trigonal In<sub>2</sub>Al<sub>4</sub>N<sub>3</sub>P<sub>3</sub> in P3m1 by r²SCAN+SOC → formation energy -0.54 eV/atom
orthorhombic CdPt<sub>3</sub>O<sub>6</sub> in Cmmm by GGA-PBEsol → formation energy -0.77 eV/atom